- FeCoGa in I4mm, neutral Ga-on-Co antisite, 27-atom cell, from the pure elements: HSE (remark: doubtful: it includes the strain energy of another functional's geometry) E_f 1.77 eV
- Cu2ZrSTe2 in P-1, no. 2, neutral Vac_Te defect (4-fold site), 24-atom host supercell, chemical potentials taken from the elemental phases: GGA-PBEsol E_f 3.33 eV
- In2Ga2P3As in R3m, no. 160, neutral Vac_P defect (site 3 of 6), 48-atom host supercell, chemical potentials taken from the elemental phases: PET-OMat-S (machine-learned potential) E_f 2.44 eV
- MgCdHg2Se4 in P3m1, neutral O interstitial, 32-atom cell, from the pure elements: GGA-PBEsol E_f -0.93 eV
- MgZrSi2O7 in C2, no. 5, neutral Vac_Si defect, 33-atom host supercell, chemical potentials taken from the elemental phases: MACE-MPA-0+D3(BJ) (machine-learned potential) E_f 14.42 eV
- Cd5ZnSe4Te2 in Cm, neutral Cd vacancy (site 4 of 5), 36-atom cell, from the pure elements: HSE (remark: doubtful: it includes the strain energy of another functional's geometry) E_f 4.08 eV
- IrPt2CuAl8 in C222, neutral Al-on-Pt antisite (next to 8 Al and 2 Ir), 36-atom cell, from the pure elements: GGA-PBEsol E_f 1.47 eV
- InGa5TeSe5, neutral Vac_Ga defect (site 4 of 5) in a sheet, 36-atom host supercell, chemical potentials taken from the elemental phases: r²SCAN E_f 3.21 eV
- Nb10Mo in C2/m, neutral O interstitial, 33-atom cell, Nb-rich: MS0 (remark: doubtful: it includes the strain energy of another functional's geometry) E_f -3.69 eV
- Hf2RuSi2 in C2/m, no. 12, neutral Vac_Ru defect, 30-atom host supercell, chemical potentials taken from the elemental phases: r2SCAN+SOC (remark: doubtful: it includes the strain energy of another functional's geometry) E_f 2.29 eV
- V5Mo4 in I4/mmm, no. 139, neutral Mo_V defect (next to 4 Mo and 4 V), in the molybdenum-rich limit, using a cell of 27 atoms: r²SCAN E_f -0.38 eV
- CoPt4 in I4/mmm, no. 139, neutral Vac_Co defect, in the cobalt-rich limit, using a cell of 25 atoms: r²SCAN E_f 1.52 eV
- ScCuB in Cmcm, no. 63, neutral Vac_Sc defect, 30-atom host supercell, chemical potentials taken from the elemental phases: MS-B86bl (remark: doubtful: it includes the strain energy of another functional's geometry) E_f 4.07 eV
- SnSi6 in C2/m, neutral Sn vacancy, 42-atom cell, Sn-rich: TM (remark: doubtful: it includes the strain energy of another functional's geometry) E_f 1.94 eV
- TiMn2Sb in Fm-3m, no. 225, neutral Vac_Sb defect, 32-atom host supercell, chemical potentials taken from the elemental phases: PET-OMat-S (machine-learned potential) E_f 4.02 eV
- InAl4P4As in Imm2, no. 44, neutral Vac_Al defect (site 2 of 4), 30-atom host supercell, chemical potentials taken from the elemental phases: r²SCAN E_f 4.88 eV
- VWIr2 in P4/mmm, no. 123, neutral Ir_V defect, 32-atom host supercell, chemical potentials taken from the elemental phases: r2SCAN+SOC E_f 0.40 eV
- Zn4SnGeO8 in C2/m, no. 12, neutral Vac_O defect (next to 1 Sn and 3 Zn), 28-atom host supercell, chemical potentials taken from the elemental phases: HSE E_f 3.79 eV
- Mg4PdAg2Sn in R-3m, no. 166, neutral Sn_Mg defect (14-fold site), 32-atom host supercell, chemical potentials taken from the elemental phases: HSE (remark: doubtful: it includes the strain energy of another functional's geometry) E_f 0.64 eV
- H2Cu3O2F4 in P21/c, no. 14, neutral Vac_O defect, 44-atom host supercell, chemical potentials taken from the elemental phases: SevenNet-l3i5 (machine-learned potential) (remark: not the ground state) E_f 2.15 eV
- Ba3Ru2BiO9 in P-3m1, neutral O vacancy (next to 2 Ru), 30-atom cell, from the pure elements: GGA-PBEsol E_f 3.85 eV
- ordered PdGa0.25Al0.75 in R3, no. 146, neutral N_i defect, 32-atom host supercell, chemical potentials taken from the elemental phases: WC (remark: doubtful: it includes the strain energy of another functional's geometry) E_f 1.56 eV
- MgPt2Al in I4/mmm, no. 139, neutral Vac_Pt defect, 32-atom host supercell, chemical potentials taken from the elemental phases: r²SCAN E_f 2.12 eV
- HfTiSnS6 in P3m1, no. 156, neutral Sn_Ti defect, 36-atom host supercell, chemical potentials taken from the elemental phases: r2SCAN+D3(BJ)-ATM E_f 3.27 eV
- GeSiC3 in Cm, no. 8, neutral Vac_C defect (next to 3 C), 50-atom host supercell, chemical potentials taken from the elemental phases: GGA-PBEsol E_f 2.17 eV
- In6NP4As in P3m1, neutral P vacancy (site 1 of 4), 36-atom cell, from the pure elements: r2SCAN+D3(BJ)-ATM (remark: doubtful) E_f 2.78 eV
- FeCoAl in P3m1, neutral Fe-on-Co antisite (14-fold site), 36-atom cell, from the pure elements: HSE (remark: doubtful: it includes the strain energy of another functional's geometry) E_f 0.18 eV
- CaLa2Bi9 in P4/mmm, no. 123, neutral H_i defect, 24-atom host supercell, chemical potentials taken from the elemental phases: PET-MAD-S 1.6 (machine-learned potential) E_f 0.99 eV
- Cd2HgSeTe2 in P3m1, neutral Te vacancy (site 3 of 4), 36-atom cell, from the pure elements: r2SCAN+D3(BJ)+SOC (remark: doubtful: it includes the strain energy of another functional's geometry) E_f 1.63 eV
- TiV5Sb2 in P-4m2, no. 115, neutral Ti_V defect (site 1 of 2), 32-atom host supercell, chemical potentials taken from the elemental phases: rMS-RPBEl (remark: doubtful: it includes the strain energy of another functional's geometry) E_f 0.02 eV
- ScZn2Ge in P4/mmm, no. 123, neutral Vac_Sc defect, 32-atom host supercell, chemical potentials taken from the elemental phases: SevenNet-0 (machine-learned potential) E_f 2.41 eV
- AgNCO in Cmcm, no. 63, neutral N_C defect, 32-atom host supercell, chemical potentials taken from the elemental phases: HSE06+D3(BJ) (remark: doubtful: it includes the strain energy of another functional's geometry) E_f 1.63 eV